hcp-Ru STGB (10-13)[1-210] with Co solute, area per solute atom of 0.67 nm² by r²SCAN (remark: not checked against measurements; the host has moments that may be an artifact) -> free-surface segregation energy from a substitutional site in bulk Ru (negative if bound) (solute left where the cleavage finds it) -0.73 eV